Computed values

surface reaction cyclo[CH(CH2CH3)CH2CH2CH2CH2CH2](ads) → cyclo[C(CH2CH3)CH2CH2CH2CH2CH2](ads) + H(ads) on Ru(10-11) by harmonic transition-state theory on r²SCAN+rVV10//rev-vdW-DF2 (remark: the same calculation in rev-vdW-DF2 missed its lab check on barriers) => log10(k_f/s⁻¹) at 200 °C 5.0, log10(k_f/s⁻¹) at 300 °C 6.2, log10(k_f/s⁻¹) at 400 °C 7.2, log10(k_rev/s⁻¹) at 300 °C, per site at unit coverages 4.4, reactive sticking coefficient at 300 °C (log10) -0.2
CO(ads) → C(ads) + O(ads) on Mo(110) covered with 8.9 C atoms nm⁻², surface cell area 1.12 nm² by harmonic transition-state theory on optB88-vdW//rev-vdW-DF2 (remark: the same calculation in rev-vdW-DF2 missed its lab check on clean surfaces' barriers; the surface itself rearranges; the layer rearranges into a higher form than its reference, and a lower one may exist; the layer has a lower arrangement that the search missed; may include a further rebuilding of the surface) => log10(k_f/s⁻¹) at 200 °C 5.3, log10(k_f/s⁻¹) at 300 °C 6.6, log10(k_f/s⁻¹) at 400 °C 7.6, log10(k_rev/s⁻¹) at 300 °C, per site at unit coverages -8.1